Calculated properties

Task: estimate the r²SCAN result for Cr₂MoSi (No. 40).
Answer: ΔHf -0.16 eV/atom

Q: What does PET-OMAD-S (machine-learned potential) give for InSbSe₄ (No. 12)?
A: The lowest ω_opt(Γ) (< 0 if imaginary) is 64.61 1/cm.

Task: estimate the GGA-PBEsol result for RbKNaTiOF₅ (No. 44) (remark: without LO-TO splitting).
Answer: maximum zone-center phonon frequency (no LO-TO splitting) 865 1/cm

Q: What does vdW-DF-cx give for InAlN2 (P3m1) (+0.5% uniaxial strain along [0001])?
A: The electron effective mass m* is 0.16 mₑ.

Task: estimate the SG4 result for YSO (No. 64).
Answer: direction-averaged hole mass mh (harmonic mean) 0.584 mₑ

Q: What does MACE-MPA-0 (machine-learned potential) give for Al₂PSb (No. 160) (+2.25% uniaxial strain along [0001])?
A: The E_strain is 3.860 meV/atom and the uniaxial normal stress (compression negative) is 2.188 GPa.

Q: What does HSE give for SrPtZn2 (R3m) (remark: doubtful: it includes the strain energy of another functional's geometry)?
A: The ΔHf is -0.60 eV/atom.

Q: What does r²SCAN+D3(BJ) give for TiAs₂O₆Br₂ (No. 147) (remark: doubtful)?
A: The direction-averaged hole mass mh (harmonic mean) is 2.749 mₑ.